| crystal | system | functional | remark | IR band intensity per simulation cell (electric field along the surface normal) [km/mol] |
|---|---|---|---|---|
| HfO2(-111) (monoclinic, hydroxylated, terminal OH 2.3/nm², bridging OH 2.3/nm²) | band of the skeletal bend at S bonded to C and three O (the lower in wavenumber of 2 such; 2 modes per cell) at the reacting site after the step OH* + MeSO3H → O3SMe* + H2O, cell area 1.3 nm² | DFT-PBEsol | not checked against measurements; the product may have lower forms | 2.1 |